Calculated properties

Calculations on a (102)-oriented surface of PtPd2Nb (Pmmn, orthorhombic) with r²SCAN yield an E_surf of 2.03 J m-2.

Calculations on a (101)-oriented surface of Cs3IO5 (Cmcm, orthorhombic) with r²SCAN yield an E_surf of 0.32 J m-2.

With r²SCAN, we obtain for a (010)-oriented surface of Hf2O (Pnnm, orthorhombic) an E_surf of 1.97 J m-2.

With r²SCAN, we obtain for a (321)-oriented surface of ZnAc (Pm-3m, cubic) an E_surf of 0.83 J m-2.

Calculations on the (210) surface of hollandite TiO2 (I4/m) with r²SCAN yield an E_surf of 0.53 J m-2. As measured, TiO2 (rutile, P42/mnm) has a mean surface energy of 2.2 J/m² (anhydrous surface).

With GGA-PBEsol, we obtain for a (10-13)-oriented surface of C14 Co3Mo2Si (no spin) an E_surf of 3.07 J m-2.

Calculations on a (011)-oriented surface of Al9Ni2Sr3 (Immm, orthorhombic) (no spin) with r²SCAN+rVV10 (remark: perhaps lowered by a distortion) yield an E_surf of 1.02 J m-2.

Calculations on a (011)-oriented surface of X1-La2SiO5 with r²SCAN yield an E_surf of 0.94 J m-2.

With r²SCAN, we obtain for a (201)-oriented surface of SnSc2O5 (C2/c, monoclinic) an E_surf of 0.98 J m-2.

With r²SCAN, we obtain for a (212)-oriented surface of OsTa2B2 (P4/mnc, tetragonal) an E_surf of 2.98 J m-2.

Calculations on a (0001)-oriented surface of MnGe2S4 (R-3m, rhombohedral) with r²SCAN+rVV10 yield an E_surf of 0.16 J m-2.

With r²SCAN+rVV10, we obtain for a (011)-oriented surface of CdBa2As2 (Cmc21, orthorhombic) an E_surf of 0.71 J m-2.

With r²SCAN, we obtain for a (0001)-oriented surface of ordered In0.5Al0.5O (R-3m, rhombohedral) an E_surf of 0.56 J m-2.

With r²SCAN+rVV10, we obtain for the (10-10) surface of wurtzite InP (P63mc) an E_surf of 0.75 J m-2. Experiment gives InP (F-43m) a surface energy of 0.86 J/m² (single crystal, (110) face, indentation bend fracture).

With r²SCAN, we obtain for a (11-20)-oriented surface of Fe2W3Si3 (P63/mcm, hexagonal) an E_surf of 2.21 J m-2.

With r²SCAN, we obtain for a (21-30)-oriented surface of ordered Hf0.75Zr0.125Ti0.125 (P-6m2, hexagonal) an E_surf of 2.01 J m-2.

With r²SCAN+rVV10, we obtain for a (130)-oriented surface of Sc2YO4 (Cmmm, orthorhombic) an E_surf of 0.46 J m-2.

Calculations on a (10-1)-oriented surface of Mo2Cu3O9 (P-1, triclinic) with r²SCAN yield an E_surf of 0.61 J m-2.

With r²SCAN, we obtain for a (100)-oriented surface of Ruddlesden-Popper Hf2Sr3O7 (Cmc21, orthorhombic) an E_surf of 0.80 J m-2.

With r²SCAN, we obtain for a (10-11)-oriented surface of NbScN2 (P63/mmc, hexagonal) an E_surf of 2.57 J m-2.

With r²SCAN, we obtain for the (001) surface of Sr2Rh3P3 (Immm) an E_surf of 0.89 J m-2.

With r²SCAN+rVV10, we obtain for a (31-1)-oriented surface of YSb15Br48 (Cm, monoclinic) an E_surf of 0.17 J m-2.

With r²SCAN, we obtain for the (211) surface of LiSrAgSiS4 (I-4) an E_surf of 0.55 J m-2.

With r²SCAN+rVV10, we obtain for a (001)-oriented surface of IrNb2 (P42/mnm, tetragonal) an E_surf of 3.01 J m-2.

Calculations on a (10-12)-oriented surface of Be2Zr (P6/mmm, hexagonal) with r²SCAN yield an E_surf of 2.23 J m-2.

Calculations on a (0001)-oriented surface of CuBiP2Te6 (R-3, rhombohedral) with r²SCAN+rVV10 yield an E_surf of 0.15 J m-2.

With r²SCAN, we obtain for the (20-1) surface of Dy2Cu3Ga (Cm) an E_surf of 1.12 J m-2.

With GGA-PBEsol, we obtain for a (011)-oriented surface of Ir2Si (Pnma, orthorhombic) an E_surf of 2.49 J m-2.

Calculations on a (111)-oriented surface of Ga7Cu8BiO16 (P1, triclinic) with r²SCAN (remark: may be polar) yield an E_surf of 0.79 J m-2.

Calculations on a (010)-oriented surface of Zn2MgS3 (Cc, monoclinic) with r²SCAN yield an E_surf of 0.58 J m-2.

With r²SCAN, we obtain for a (001)-oriented surface of PtSc3Ge3 (C2/m, monoclinic) an E_surf of 1.30 J m-2.

With r²SCAN, we obtain for the (001) surface of Cu7Ag (P4/mmm) an E_surf of 1.25 J m-2.